{"compound": "V4S3Se3Te2", "space_group": "Pm", "method": "PBE+D3(BJ)", "mean distance from the V site to its 6 nearest neighbours [Å]": 2.482}